Within r2SCAN+U, Pb2MnAlO2(BO3)2 (space group P21/c) is found to have an average electron effective mass of 1.60 m_e. Within r²SCAN, monoclinic F4 O2 Rb2 W1 (space group #12) is found to have an average electron effective mass of 16.00 m_e. monoclinic Ca2 Na3 Nb1 Se6 (space group #12) was studied in r2SCAN+rVV10, where its average electron effective mass equals 1.10 m_e. Within r2SCAN+rVV10, monoclinic C$_{12}$H$_{12}$B$_2$N$_4$ (space group #14) is found to have an average electron effective mass of 5.60 m_e. Within r2SCAN+U, rhombohedral Cr2 O6 Sc1 Y1 (space group #146) is found to have an average electron effective mass of 3.60 m_e. Within r²SCAN, Rb3Bi(PO4)2 (space group P-3m1) is found to have an average electron effective mass of 0.61 m_e. Within r²SCAN, monoclinic strontium phosphate (space group #14) is found to have an average electron effective mass of 0.56 m_e. orthorhombic Li1 Pu1 S4 Sb1 (space group #74) was studied in r2SCAN+rVV10, where its average electron effective mass equals 13.00 m_e. Within r²SCAN, RaB12H12 (space group P31c) is found to have an average electron effective mass of 0.59 m_e. monoclinic Au1 La1 S2 (space group #11) was studied in r2SCAN+rVV10, where its average electron effective mass equals 0.48 m_e. Within r²SCAN, half-Heusler NbRhSn is found to have an average electron effective mass of 0.26 m_e. tetragonal K1 Se4 Ta1 Tl2 (space group #121) was studied in r2SCAN+rVV10, where its average electron effective mass equals 1.40 m_e. Within r²SCAN, CsAu(SeO4)2 (space group C2/m) is found to have an average electron effective mass of 2.00 m_e. tetragonal barium hydride chloride (space group #129) was studied in r²SCAN, where its average electron effective mass equals 0.56 m_e. SrLaAgTe3 (space group Cmcm) was studied in r2SCAN+rVV10, where its average electron effective mass equals 0.77 m_e. triclinic Ca1 O48 P12 Sr1 Zr8 (space group #2) was studied in r²SCAN, where its average electron effective mass equals 21.00 m_e.